{"compound": "single Ga atom adsorbed on Si(111) with a monolayer of Cl (one atop each top-layer Si atom)", "method": "transition-state theory on rev-vdW-DF2 with r²SCAN+rVV10's prefactor", "remark": "the same calculation in r2SCAN+rVV10 missed its lab check on barriers", "Γ_hop per path in the easiest direction at 25 °C [s⁻¹]": 8.9e+09, "Γ_hop per path in the easiest direction at 100 °C [s⁻¹]": 2.6e+10, "Γ_hop per path in the easiest direction at 250 °C [s⁻¹]": 8.6e+10}